Calculated properties

Zn<sub>3</sub>S<sub>2</sub>F<sub>2</sub> [C2/c]
functional: r2SCAN+rVV10
mean atomic volume: 16.3 Å^3/atom

tetragonal LaOCl [P4/nmm]
functional: r2SCAN
energy gain upon hole self-trapping: 0.51 eV
self-trapped hole (STH) level above E<sub>v</sub>: 1.43 eV

CaBe3O4 [Ama2]
functional: r2SCAN
r2SCAN-calculated ε<sub>inf</sub>: 2.95

UO3 [P6/mmm]
functional: r2SCAN
D<sub>calc</sub>: 6.16 g cm⁻³
E<sub>hull</sub> (compound itself excluded from the hull): 32 meV atom⁻¹
cohesive energy E<sub>c</sub>: 6.70 eV per atom
observed: UO3 (phase not stated): density = 7.29 g/cm³ (288 to 298 K)